r2SCAN+rVV10, from the Fermi surface run on Y5Ge2Bi2 (space group Cmce) finished: direction-averaged plasma frequency = 1.76 eV
r2SCAN+U run on TiNiTeO6 (space group P-31c) finished: theoretical density = 5.56 g/cc, E_compound − E_competing phases = 56 meV/atom
HSE run on Ag5In2Cl12 (space group P-1) finished: theoretical Eg = 0.6 eV
r²SCAN run on Mg2MnGa3 (space group Cmcm) finished: theoretical density = 5.11 g/cc, E_compound − E_competing phases = -10 meV/atom, energy of cohesion = 2.73 eV atom⁻¹, DOS(EF) = 0.32 per eV per atom
r2SCAN+U run on CuTi2O2(PO4)2 (space group P21/c) (remark: the magnetic order is undecided) finished: net magnetic moment μ = 0.1 μB per atom
r²SCAN run on TlHf2C MAX phase (10-10) finished: E_vac − EF = 3.8 eV
r2SCAN+rVV10 run on Mg2SeS (space group P-4m2) finished: rigidity modulus = 19 GPa, Young modulus = 51 GPa
Boltzmann equation in r2SCAN run on orthorhombic tin tungstate finished: off-diagonal share of the lattice thermal conductivity at 300 K from r2SCAN Boltzmann transport = 34.14 %, lattice thermal conductivity anisotropy ratio κ_max/κ_min at 300 K (BTE, r2SCAN) = 1.19, lowest directional κL at 300 K (r2SCAN, phonon BTE) = 1.52 W/m-K, mean relative spectral width of the phonon modes at 300 K from Boltzmann transport theory at the r²SCAN level = 6.88 %, r2SCAN BTE lattice thermal conductivity at 300 K, averaged over x, y and z = 1.67 W/m-K
perturbation theory (r2SCAN) run on ordered Bi2Te1.5S1.5 (space group R3m) finished: ε_inf specified in the AMSET settings = 16.2
QSGW with the vertex run on In2AgPSe2 (space group I-4m2) finished: Eg (QSGW with vertex corrections) = 1.08 eV, vertex-corrected QSGW direct band gap = 1.08 eV
r²SCAN run on AlRe4Ti5 (space group P4/m) finished: rigidity modulus = 86 GPa, Young modulus = 226 GPa
an optimally tuned hybrid (PBE-based) run on AcN (space group P63mc) finished: tuned short-range Fock exchange fraction α = 12.7 %, spread of the Wannier function used for tuning = 2.80 Å²